Calculated properties

With r2SCAN+rVV10, we obtain for a surface Si atom (bonded to O, Si and Ge, and to O of the adsorbate; 1.3 Å below the adsorbate-free surface's top heavy atom) beside reacted N2O (split into N2 (with no bond to the surface) and O (on Si)) on Si0.5Ge0.5(100) with all dimers as OH–Si–Ge–H, alternating in orientation along the row (adsorbate coverage of 0.82 per nm²) (remark: one random arrangement of the alloy; other products may be lower) a bond length Si-O of 1.64 Å, a bond length Si-Si of 2.35 Å, a bond length Si-Ge of 2.45 Å and a bond length Si-O (to the adsorbate) of 1.63 Å.